r²SCAN+rVV10 run on amorphous HfO₂ with 6.7 OH groups/nm², N atom (bonded to 2 H and N; accepting an H bond from O, donating an H bond to O) of intact adsorbed N2H4, surface coverage 0.84 nm⁻² (remark: one small patch, and a learned potential made the glass) finished: bond length N-H = 1.02 Å, bond length N-N = 1.44 Å, hydrogen-bond length from H to its acceptor (accepted from O) = 1.96 Å, hydrogen-bond length from H to its acceptor (donated to O) = 2.15 Å, height above the adsorbate-free surface's top heavy atom = -1.1 Å
r²SCAN+rVV10 run on bare Ru(0001), N atom (bonded to 2 H and C, and to Ru of the surface) of intact adsorbed BuNH2, coverage 0.99 per nm² finished: bond length N-H = 1.02 Å, bond length N-C = 1.48 Å, bond length N-Ru (to the surface) = 2.21 Å, height above the adsorbate-free surface's top heavy atom = 2.3 Å
r²SCAN+rVV10 run on β-Si₃N₄(0001) surface with 6.0 NH₂ and 6.0 NH groups per nm², surface N atom (bonded to H and Si, and to Si of the adsorbate; donating an H bond to N; level with the adsorbate-free surface's top heavy atom) beside the adsorbed product of the step N-H* + SiH2(NEt2)2 → N-SiH2(NEt2)* + HNEt2, surface coverage 0.67 nm⁻² (remark: the product may have lower forms) finished: bond length N-H = 1.02 Å, bond length N-Si = 1.73 Å, bond length N-Si (to the adsorbate) = 1.70 Å, hydrogen-bond length from H to its acceptor (donated to N) = 2.03 Å
r²SCAN+rVV10 run on clean Mo(110), N atom (bonded to 2 H and C, and to Mo of the surface) of intact adsorbed aniline, surface coverage 0.89 nm⁻² finished: bond length N-H = 1.01 Å, bond length N-C = 1.44 Å, bond length N-Mo (to the surface) = 2.30 Å, height above the adsorbate-free surface's top heavy atom = 2.3 Å
r²SCAN+rVV10 run on amorphous SiO₂ with 4.1 OH groups/nm², N atom (in C3H10N, which has no bond to the surface; bonded to H and 3 C; donating an H bond to O) of reacted NMe3 (turned into C3H10N (with H from the slab, with no bond to the surface)), surface coverage 0.69 nm⁻² (remark: one small patch, and a learned potential made the glass; the surface is metastable, as it has a lower form; other products may be lower) finished: bond length N-H = 1.09 Å, bond length N-C = 1.48 Å, hydrogen-bond length from H to its acceptor (donated to O) = 1.54 Å, height above the adsorbate-free surface's top heavy atom = -0.6 Å
r²SCAN+rVV10 run on bare α-Al2O3(0001), N atom (bonded to H, N and C; donating an H bond to O) of intact adsorbed benzotriazole, coverage 0.73 per nm² finished: bond length N-H = 1.08 Å, bond length N-N = 1.35 Å, bond length N-C = 1.35 Å, hydrogen-bond length from H to its acceptor (donated to O) = 1.58 Å, height above the adsorbate-free surface's top heavy atom = 2.2 Å
r²SCAN+rVV10 run on AlN(10-10), with one NH2 on each top Al and one H on each top N, surface N atom (bonded to 2 H and Al; accepting 2 H bonds from N, donating an H bond to N; level with the surface's top heavy atom; one of 6 alike) finished: bond length N-H = 1.01 Å, bond length N-Al = 1.83 Å, shortest hydrogen-bond length from H to its acceptor (accepted from N) = 2.23 Å, hydrogen-bond length from H to its acceptor (donated to N) = 2.24 Å
r²SCAN+rVV10 run on Ir(111)-(2×2)-O (θ = 1/4, fcc sites), N atom (bonded to H, N and C; donating an H bond to O) of intact adsorbed benzotriazole, surface coverage 0.98 nm⁻² finished: bond length N-H = 1.03 Å, bond length N-N = 1.35 Å, bond length N-C = 1.35 Å, hydrogen-bond length from H to its acceptor (donated to O) = 1.73 Å, height above the adsorbate-free surface's top heavy atom = 1.7 Å
r²SCAN+rVV10 run on GaN(10-10) (clean surface), surface N atom (bonded to H and 3 Ga; level with the adsorbate-free surface's top heavy atom) beside reacted HF (split into F (on Ga) and H (on N)), surface coverage 1.01 nm⁻² (remark: other products may be lower) finished: bond length N-H = 1.02 Å, shortest bond length N-Ga = 1.93 Å, longest bond length N-Ga = 1.95 Å
r²SCAN+rVV10 run on RuAl(110) (clean surface), N atom (bonded to 3 H, and to Ru of the surface) of intact adsorbed NH3, surface coverage 1.00 nm⁻² finished: bond length N-H = 1.01 Å, bond length N-Ru (to the surface) = 2.22 Å, height above the adsorbate-free surface's top heavy atom = 2.4 Å
r²SCAN+rVV10 run on Si(100)-(2×1), with one NH2 and one H on each dimer, and every NH2 on the same side of the row, surface N atom (bonded to 2 H and Si, and to Hf of the adsorbate; 0.1 Å below the adsorbate-free surface's top heavy atom) beside the adsorbed product of the step N-H* + Hf(NEtMe)4 → N-Hf(NEtMe)3* + HNEtMe, coverage 0.85 per nm² (remark: the product may have lower forms) finished: bond length N-H = 1.02 Å, bond length N-Si = 1.80 Å, bond length N-Hf (to the adsorbate) = 2.50 Å
r²SCAN+rVV10 run on MgO(100) (clean surface), N atom (bonded to 2 H and C, and to Mg of the surface) of intact adsorbed aniline, surface coverage 0.71 nm⁻² finished: bond length N-H = 1.01 Å, bond length N-C = 1.40 Å, bond length N-Mg (to the surface) = 2.34 Å, height above the adsorbate-free surface's top heavy atom = 2.4 Å
r²SCAN+rVV10 run on clean Cu(111), N atom (bonded to 2 H, and to 2 Cu of the surface) of intact adsorbed NH2, surface coverage 1.14 nm⁻² finished: bond length N-H = 1.02 Å, bond length N-Cu (to the surface) = 1.96 Å, height above the adsorbate-free surface's top heavy atom = 1.6 Å
r²SCAN+rVV10 run on (001)-oriented anatase TiO₂ after surface hydroxylation (4.7 × 10¹⁴ terminal OH groups/cm²), N atom (in C5H16NSi, which has no bond to the surface; bonded to H, 2 C and Si; donating an H bond to O) of reacted SiMe3(NMe2) (turned into C5H16NSi (with H from the slab, with no bond to the surface)), surface coverage 0.78 nm⁻² (remark: the real surface's full reconstruction is left out; other products may be lower) finished: bond length N-H = 1.07 Å, bond length N-C = 1.49 Å, bond length N-Si = 1.85 Å, hydrogen-bond length from H to its acceptor (donated to O) = 1.57 Å, height above the adsorbate-free surface's top heavy atom = 2.1 Å